Task: estimate the PBEsol result for MnRuPd2 (space group Pmmm, #47) (remark: not the ground state).
Answer: density of states within about 0.2 eV of the Fermi level 1.117 states/eV per atom, mean Fermi velocity 2.606 10⁵ m/s, spin polarisation near the Fermi level 4.21 % and largest spin moment on one atom 3.671 μB